Compound & Symmetry & System & Functional & Mean outward relaxation of the nearest neighbours around the defect [angstrom] & Largest host-atom relaxation distance [angstrom] \\
\hline
hexagonal Ta2NbN3 & P63/mmc, no. 194 & neutral N-site vacancy (V_N) (next to 3 Nb and 3 Ta), calculated in a cell of 48 atoms & r2SCAN & 0.051 & 0.062 \\